BCr3Si5 in Cmcm | DFT-r2SCAN | maximum local magnetic moment 1.24 μ_B | volume magnetization μ0M 0.00 T | spin polarization ratio at the Fermi energy (absolute value) 0.00 % | min(E_non-FM) − EFM -22 meV per magnetic atom
La2O5Zr in Pnma | DFT-r2SCAN | net spin moment 0.00 Bohr magnetons per atom
Zn2SbN3 in C2/m | DD-r²SCANH with spin-orbit coupling | excess of the smallest direct bandgap over the fundamental bandgap at the DD-r2SCANH level 0.31 eV
CsLaOs4Si4 in P4/mmm | DFT-PBEsol | enthalpy of formation -0.33 eV per atom
F4NaTl in P4/mmm | r²SCAN+rVV10 | enthalpy of formation -2.42 eV per atom
Mo2SiTc in P4_2/n | DFT-PBEsol | ρ 9.15 g/cm3 | E_hull (compound itself excluded from the hull) 134 meV atom⁻¹ | electronic density of states at the Fermi level N(EF) 0.62 per eV per atom
(1 0 7)-oriented Ag6As5Ba2 surface in I4/mmm | DFT-r2SCAN | surface energy γ 0.50 J/m2
(0 0 1)-oriented F5H2K3Mn2 surface in Immm, against: CdTe | r²SCAN+rVV10 | ionisation potential from a semi-local functional 2.70 eV | CBM depth below vacuum (semi-local functional) -0.32 eV